First-principles data

## Na4OI2 (I4/mmm)
r²SCAN results
band gap pressure coefficient: 145 meV/GPa
theoretical dE_g/d ln V: -3.39 eV
theoretical slope of the minimum direct gap vs. ln(V/V<sub>0</sub>): -3.39 eV
bulk modulus: 23.5 GPa
measured: bulk modulus = 52 GPa (tetragonal)

## Co<sub>2</sub>GeZn (P4/mmm)
r²SCAN results
minimum cobalt–germanium bond distance d<sub>min</sub>: 2.42 Å
minimum cobalt–zinc bond distance d<sub>min</sub>: 2.53 Å

## Br<sub>3</sub>EuK (R-3)
HSE results
theoretical energy gap: 3.30 eV

## Ag<sub>2</sub>I<sub>8</sub>Np (C2/m)
r2SCAN+rVV10 results
Ag 4d PDOS per atom integrated over occupied states: 9.9
band center ε_4d − E<sub>VBM</sub> of occupied Ag states: -3.27 eV
Np 6d PDOS per atom integrated over occupied states: 2.4
Np 5f PDOS per atom integrated over occupied states: 4.0
band center ε_5f − E<sub>VBM</sub> of occupied Np states: -0.97 eV
I 5p PDOS per atom integrated over occupied states: 5.2

## B<sub>4</sub>GdRh<sub>4</sub> (P4<sub>2</sub>/nmc)
r²SCAN results
slope of ln(magnetic moment) vs. ln(volume): 0.02
bulk modulus: 241 GPa

## Nb<sub>5</sub>NiRu<sub>6</sub> (Immm)
r²SCAN results
volume-normalised absorption cross-section of a small spherical particle in water over 400–700 nm: 6.6 μm²/μm³
volume-normalised absorption cross-section of a small spherical particle in water over 700–1350 nm: 2.6 μm²/μm³

## EuO<sub>8</sub>Rb<sub>3</sub>V<sub>2</sub> (P-3m1)
r2SCAN shifted to the HSE06 gap results
photon energy at which the direct absorption coefficient reaches 1 μm⁻¹: 3.50 eV
theoretical excess of the optical onset over the energy gap: 0.05 eV
photon energy at which the direct absorption coefficient reaches 10 μm⁻¹: 3.64 eV
α at 589 nm (direct transitions only): 0.00 per μm
limiting efficiency of a 0.5-micrometre-thick solar cell based on the direct absorption spectrum: 1.2 %

## Au<sub>3</sub>LaZn<sub>9</sub> (C2/m)
r²SCAN results
heat of formation: -0.27 eV per atom

## ordered GeSe<sub>0.2</sub>S<sub>0.8</sub> (C2/m)
r²SCAN results
C44: 43.8 GPa
C55: 56.1 GPa
C66: 66.7 GPa
C15: -9.8 GPa
C25: -17.7 GPa
C35: 20.5 GPa

## Tl2CuMnBr5 (Cmc21)
r2SCAN+U+rVV10 results
Tl 6s PDOS per atom integrated over occupied states: 1.9
band center ε_6s − E<sub>VBM</sub> of occupied Tl states: -4.74 eV
Tl 6p PDOS per atom integrated over occupied states: 0.9
Cu 3d PDOS per atom integrated over occupied states: 9.9
band center ε_3d − E<sub>VBM</sub> of occupied Cu states: -0.85 eV
Mn 3d PDOS per atom integrated over occupied states: 5.2

## Ba<sub>3</sub>PtS<sub>2</sub> (Immm)
r2SCAN+SOC results
spin-splitting energy ΔE (VB): 0.00 meV
linear-in-k valence-band spin-splitting parameter: 0.00 eV Å
spin splitting Δ<sub>CB</sub>: 0.00 meV
spin-splitting parameter α of the conduction band: 0.00 eV Å

## Mg<sub>5</sub>PdSn (P4/mmm)
r²SCAN results
heat of formation: -0.25 eV per atom